Simulation summary

1. a 4-atom Cu cluster on Ir(111), lowest heaped or upright form: r²SCAN+rVV10 shortest Cu-Cu distance within the cluster 2.36 Å, shortest distance to a surface Ir atom 2.54 Å, net Bader charge on the cluster 0.63 e, net Hirshfeld spin moment on the cluster 0.0 μB, adhesion energy against the free cluster frozen in this shape (positive if bound) 8.75 eV